Computed values

zinc-blende GaAs, interstitial iridium, in its lowest form at each charge by HSE06 → change in defect formation energy at -1.5% volumetric strain under hydrostatic deformation, charge state 0 124 meV, change in defect formation energy at +1.5% volumetric strain under hydrostatic deformation, charge state 0 -120 meV, change in defect formation energy at -2% biaxial strain in the (001) plane, most favorable orientation, charge state 0 97 meV, change in defect formation energy at +2% biaxial strain in the (001) plane, most favorable orientation, charge state 0 -250 meV, ΔE_form (-1% strain, uniaxial stress ∥ [110], q = 0, most stable orientation) 16 meV, ΔE_form (+1% strain, uniaxial stress ∥ [110], q = 0, most stable orientation) -74 meV
cubic BAs, pair made of arsenic-site carbon and boron-site beryllium, in its lowest form at each charge by HSE06 (remark: the pair may not be bound; not checked against measurements) → ΔEf (q = -2, EF = E_VBM) at a hydrostatic volume change ΔV/V0 = -1.5% -151 meV, ΔEf (q = -2, EF = E_VBM) at a hydrostatic volume change ΔV/V0 = +1.5% 142 meV, formation energy relative to the unstrained crystal at -2% biaxial strain in the (001) plane, most stable orientation, defect charge -2, Fermi energy at the valence band edge -545 meV, formation energy relative to the unstrained crystal at +2% biaxial strain in the (001) plane, most stable orientation, defect charge -2, Fermi energy at the valence band edge -120 meV, ΔE_form (-1% strain, uniaxial stress ∥ [110], q = -2, EF at VBM, most stable orientation) -228 meV, ΔE_form (+1% strain, uniaxial stress ∥ [110], q = -2, EF at VBM, most stable orientation) -38 meV
CuAu-type In₀.₅Ga₀.₅As, pair made of gallium-site zinc and gallium-site silicon, an ordered alloy, in its lowest form at each charge by HSE06 (remark: not checked against measurements) → change in defect formation energy at -1.5% volumetric strain under hydrostatic deformation, charge state 0 -29 meV, change in defect formation energy at +1.5% volumetric strain under hydrostatic deformation, charge state 0 27 meV, ΔE_form (-2% biaxial strain, (001) plane, q = 0) -37 meV, ΔE_form (+2% biaxial strain, (001) plane, q = 0) 25 meV, formation enthalpy change of the defect in charge state 0 with uniaxial loading along the tetragonal-cell [100] direction to -1% strain, preferred orientation -9 meV, formation enthalpy change of the defect in charge state 0 with uniaxial loading along the tetragonal-cell [100] direction to +1% strain, preferred orientation 6 meV
alpha-Al₂O₃ (space group R-3c, rhombohedral), pair made of aluminum-site hafnium and aluminum-site hafnium, in its lowest form at each charge by HSE06 (remark: the supercell may bias an open shell's anisotropy; not checked against measurements) → ΔEf (q = +1, EF = E_VBM) at a hydrostatic volume change ΔV/V0 = -1.5% 520 meV, ΔEf (q = +1, EF = E_VBM) at a hydrostatic volume change ΔV/V0 = +1.5% -501 meV, E_form(ε_biax = -2%) − E_form(ε_biax = 0), (001) plane, q = +1, EF = EV 1373 meV, E_form(ε_biax = +2%) − E_form(ε_biax = 0), (001) plane, q = +1, EF = EV -1079 meV, ΔE_form (-1% strain, uniaxial stress ∥ [100], q = +1, EF at VBM, most stable orientation) 235 meV, ΔE_form (+1% strain, uniaxial stress ∥ [100], q = +1, EF at VBM, most stable orientation) -194 meV
diamond cubic Si, pair made of antimony on a lattice site and gold on a lattice site, in its lowest form at each charge by HSE06 (remark: the spin is unsure) → change in defect formation energy at -1.5% volumetric strain under hydrostatic deformation, charge state 0 131 meV, change in defect formation energy at +1.5% volumetric strain under hydrostatic deformation, charge state 0 -128 meV, change in defect formation energy at -2% biaxial strain in the (001) plane, most favorable orientation, charge state 0 40 meV, change in defect formation energy at +2% biaxial strain in the (001) plane, most favorable orientation, charge state 0 -479 meV, ΔE_form (-1% strain, uniaxial stress ∥ [110], q = 0, most stable orientation) -59 meV, ΔE_form (+1% strain, uniaxial stress ∥ [110], q = 0, most stable orientation) -127 meV
β-Si₃N₄, pair made of silicon-site titanium and silicon-site carbon, in its lowest form at each charge by HSE06 (remark: not checked against measurements) → change in defect formation energy at -1.5% volumetric strain under hydrostatic deformation, charge state 0 -119 meV, change in defect formation energy at +1.5% volumetric strain under hydrostatic deformation, charge state 0 111 meV, ΔE_form (-2% biaxial strain, (001) plane, q = 0) -347 meV, ΔE_form (+2% biaxial strain, (001) plane, q = 0) 245 meV, ΔE_form (-1% strain, uniaxial stress ∥ [100], q = 0, most stable orientation) -92 meV, ΔE_form (+1% strain, uniaxial stress ∥ [100], q = 0, most stable orientation) -39 meV
rhombohedral LaAlO₃, aluminum-site iron, in its lowest form at each charge by HSE06 (remark: rough, as the host's stress is far from linear; the spin is unsure; the supercell may bias an open shell's anisotropy; a doubtful electronic state; not checked against measurements) → ΔEf (q = +1, EF = E_VBM) at a hydrostatic volume change ΔV/V0 = -1.5% -1 meV, ΔEf (q = +1, EF = E_VBM) at a hydrostatic volume change ΔV/V0 = +1.5% 0 meV, E_form(ε_biax = +2%) − E_form(ε_biax = 0), (001) plane, q = +1, EF = EV 62 meV, ΔE_form (-1% strain, uniaxial stress ∥ [100], q = +1, EF at VBM, most stable orientation) 68 meV, ΔE_form (+1% strain, uniaxial stress ∥ [100], q = +1, EF at VBM, most stable orientation) 33 meV
diamond-cubic Ge (space group Fd-3m, cubic), pair made of indium on a lattice site and arsenic on a lattice site, in its lowest form at each charge by HSE06 → change in defect formation energy at -1.5% volumetric strain under hydrostatic deformation, charge state 0 81 meV, change in defect formation energy at +1.5% volumetric strain under hydrostatic deformation, charge state 0 -78 meV, change in defect formation energy at -2% biaxial strain in the (001) plane, most favorable orientation, charge state 0 136 meV, change in defect formation energy at +2% biaxial strain in the (001) plane, most favorable orientation, charge state 0 -140 meV, ΔE_form (-1% strain, uniaxial stress ∥ [110], q = 0, most stable orientation) 32 meV, ΔE_form (+1% strain, uniaxial stress ∥ [110], q = 0, most stable orientation) -36 meV
wurtzite GaN, pair made of the gallium self-interstitial and nitrogen-site arsenic, in its lowest form at each charge by HSE06 (remark: not checked against measurements) → ΔEf (q = +1, EF = E_VBM) at a hydrostatic volume change ΔV/V0 = -1.5% 712 meV, ΔEf (q = +1, EF = E_VBM) at a hydrostatic volume change ΔV/V0 = +1.5% -692 meV, E_form(ε_biax = -2%) − E_form(ε_biax = 0), (001) plane, q = +1, EF = EV 1594 meV, E_form(ε_biax = +2%) − E_form(ε_biax = 0), (001) plane, q = +1, EF = EV -1383 meV, ΔE_form (-1% strain, uniaxial stress ∥ [100], q = +1, EF at VBM, most stable orientation) 207 meV, ΔE_form (+1% strain, uniaxial stress ∥ [100], q = +1, EF at VBM, most stable orientation) -282 meV
monoclinic HfO₂, pair made of interstitial nitrogen and hafnium-site niobium, in its lowest form at each charge by HSE06 (remark: the pair may not be bound; the supercell may bias an open shell's anisotropy; not checked against measurements) → ΔEf (q = +3, EF = E_VBM) at a hydrostatic volume change ΔV/V0 = -1.5% 14 meV, ΔEf (q = +3, EF = E_VBM) at a hydrostatic volume change ΔV/V0 = +1.5% -61 meV, E_form(ε_biax = -2%) − E_form(ε_biax = 0), (001) plane, q = +3, EF = EV -80 meV, E_form(ε_biax = +2%) − E_form(ε_biax = 0), (001) plane, q = +3, EF = EV -88 meV, ΔEf (q = +3, EF = E_VBM) at -1% strain under uniaxial stress along [100] -70 meV, ΔEf (q = +3, EF = E_VBM) at +1% strain under uniaxial stress along [100] 62 meV
4H-SiC, pair made of silicon-site scandium and carbon-site fluorine, in its lowest form at each charge by HSE06 (remark: not checked against measurements) → ΔEf (q = +1, EF = E_VBM) at a hydrostatic volume change ΔV/V0 = -1.5% 246 meV, ΔEf (q = +1, EF = E_VBM) at a hydrostatic volume change ΔV/V0 = +1.5% -244 meV, E_form(ε_biax = +2%) − E_form(ε_biax = 0), (001) plane, q = +1, EF = EV -502 meV, ΔE_form (-1% strain, uniaxial stress ∥ [100], q = +1, EF at VBM, most stable orientation) 147 meV, ΔE_form (+1% strain, uniaxial stress ∥ [100], q = +1, EF at VBM, most stable orientation) -96 meV
zinc-blende InP, pair made of phosphorus-site selenium and indium-site magnesium, in its lowest form at each charge by HSE06 → change in defect formation energy at -1.5% volumetric strain under hydrostatic deformation, charge state 0 23 meV, change in defect formation energy at +1.5% volumetric strain under hydrostatic deformation, charge state 0 -24 meV, change in defect formation energy at -2% biaxial strain in the (001) plane, most favorable orientation, charge state 0 19 meV, change in defect formation energy at +2% biaxial strain in the (001) plane, most favorable orientation, charge state 0 -39 meV, ΔE_form (-1% strain, uniaxial stress ∥ [110], q = 0, most stable orientation) 4 meV, ΔE_form (+1% strain, uniaxial stress ∥ [110], q = 0, most stable orientation) -11 meV
zircon (ZrSiO₄), pair made of interstitial hydrogen and silicon-site phosphorus, in its lowest form at each charge by HSE06 (remark: not checked against measurements) → change in defect formation energy at -1.5% volumetric strain under hydrostatic deformation, charge state 0 1 meV, change in defect formation energy at +1.5% volumetric strain under hydrostatic deformation, charge state 0 -5 meV, ΔE_form (-2% biaxial strain, (001) plane, q = 0) -37 meV, ΔE_form (+2% biaxial strain, (001) plane, q = 0) 0 meV, ΔE_form (-1% strain, uniaxial stress ∥ [100], q = 0, most stable orientation) -16 meV, ΔE_form (+1% strain, uniaxial stress ∥ [100], q = 0, most stable orientation) -4 meV
w-AlN, pair made of aluminum-site calcium and aluminum-site beryllium, in its lowest form at each charge by HSE06 (remark: the pair may not be bound; not checked against measurements) → ΔEf (q = -2, EF = E_VBM) at a hydrostatic volume change ΔV/V0 = -1.5% 170 meV, ΔEf (q = -2, EF = E_VBM) at a hydrostatic volume change ΔV/V0 = +1.5% -176 meV, E_form(ε_biax = -2%) − E_form(ε_biax = 0), (001) plane, q = -2, EF = EV 755 meV, E_form(ε_biax = +2%) − E_form(ε_biax = 0), (001) plane, q = -2, EF = EV -869 meV, ΔE_form (-1% strain, uniaxial stress ∥ [100], q = -2, EF at VBM, most stable orientation) 147 meV, ΔE_form (+1% strain, uniaxial stress ∥ [100], q = -2, EF at VBM, most stable orientation) -156 meV
β-Ga2O3 (space group C2/m), Al on Ga's site next to Mg on Ga's site, in its lowest form at each charge by HSE06 (remark: not checked against measurements) → ΔEf (q = -1, EF = E_VBM) at a hydrostatic volume change ΔV/V0 = -1.5% -8 meV, ΔEf (q = -1, EF = E_VBM) at a hydrostatic volume change ΔV/V0 = +1.5% 3 meV, E_form(ε_biax = -2%) − E_form(ε_biax = 0), (001) plane, q = -1, EF = EV -15 meV, E_form(ε_biax = +2%) − E_form(ε_biax = 0), (001) plane, q = -1, EF = EV -112 meV, ΔEf (q = -1, EF = E_VBM) at -1% strain under uniaxial stress along [100] 2 meV, ΔEf (q = -1, EF = E_VBM) at +1% strain under uniaxial stress along [100] -4 meV
cubic diamond (C), zirconium on a lattice site, in its lowest form at each charge by HSE06 → change in defect formation energy at -1.5% volumetric strain under hydrostatic deformation, charge state 0 701 meV, change in defect formation energy at +1.5% volumetric strain under hydrostatic deformation, charge state 0 -686 meV, change in defect formation energy at -2% biaxial strain in the (001) plane, most favorable orientation, charge state 0 1631 meV, change in defect formation energy at +2% biaxial strain in the (001) plane, most favorable orientation, charge state 0 -1621 meV, ΔE_form (-1% strain, uniaxial stress ∥ [110], q = 0, most stable orientation) 276 meV, ΔE_form (+1% strain, uniaxial stress ∥ [110], q = 0, most stable orientation) -520 meV
cubic GaP, gallium-site silver, in its lowest form at each charge by HSE06 (remark: not checked against measurements) → ΔEf (q = -2, EF = E_VBM) at a hydrostatic volume change ΔV/V0 = -1.5% 44 meV, ΔEf (q = -2, EF = E_VBM) at a hydrostatic volume change ΔV/V0 = +1.5% -46 meV, formation energy relative to the unstrained crystal at -2% biaxial strain in the (001) plane, most stable orientation, defect charge -2, Fermi energy at the valence band edge -107 meV, formation energy relative to the unstrained crystal at +2% biaxial strain in the (001) plane, most stable orientation, defect charge -2, Fermi energy at the valence band edge -355 meV, ΔE_form (-1% strain, uniaxial stress ∥ [110], q = -2, EF at VBM, most stable orientation) -106 meV, ΔE_form (+1% strain, uniaxial stress ∥ [110], q = -2, EF at VBM, most stable orientation) -86 meV
cubic GaSb, gallium-site cobalt, in its lowest form at each charge by HSE06 (remark: not checked against measurements) → ΔEf (q = -1, EF = E_VBM) at a hydrostatic volume change ΔV/V0 = -1.5% -21 meV, ΔEf (q = -1, EF = E_VBM) at a hydrostatic volume change ΔV/V0 = +1.5% 18 meV, E_form(ε_biax = -2%) − E_form(ε_biax = 0), (001) plane, q = -1, EF = EV -123 meV, E_form(ε_biax = +2%) − E_form(ε_biax = 0), (001) plane, q = -1, EF = EV -120 meV, ΔEf (q = -1, EF = E_VBM) at -1% strain under uniaxial stress along [110] -69 meV, ΔEf (q = -1, EF = E_VBM) at +1% strain under uniaxial stress along [110] -28 meV
B1 MgO, pair made of interstitial hydrogen and magnesium-site gallium, in its lowest form at each charge by HSE06 (remark: the pair may not be bound; not checked against measurements) → ΔEf (q = +2, EF = E_VBM) at a hydrostatic volume change ΔV/V0 = -1.5% 89 meV, ΔEf (q = +2, EF = E_VBM) at a hydrostatic volume change ΔV/V0 = +1.5% -86 meV, formation energy relative to the unstrained crystal at -2% biaxial strain in the (001) plane, most stable orientation, defect charge +2, Fermi energy at the valence band edge 242 meV, formation energy relative to the unstrained crystal at +2% biaxial strain in the (001) plane, most stable orientation, defect charge +2, Fermi energy at the valence band edge -123 meV, ΔE_form (-1% strain, uniaxial stress ∥ [110], q = +2, EF at VBM, most stable orientation) 82 meV, ΔE_form (+1% strain, uniaxial stress ∥ [110], q = +2, EF at VBM, most stable orientation) 29 meV
HfSiO4 (space group I41/amd), La on Hf's site next to Si on Hf's site, in its lowest form at each charge by HSE06 (remark: the supercell may bias an open shell's anisotropy; not checked against measurements) → ΔEf (q = -2, EF = E_VBM) at a hydrostatic volume change ΔV/V0 = -1.5% 447 meV, ΔEf (q = -2, EF = E_VBM) at a hydrostatic volume change ΔV/V0 = +1.5% -471 meV, E_form(ε_biax = +2%) − E_form(ε_biax = 0), (001) plane, q = -2, EF = EV -945 meV, ΔE_form (-1% strain, uniaxial stress ∥ [100], q = -2, EF at VBM, most stable orientation) 194 meV, ΔE_form (+1% strain, uniaxial stress ∥ [100], q = -2, EF at VBM, most stable orientation) -222 meV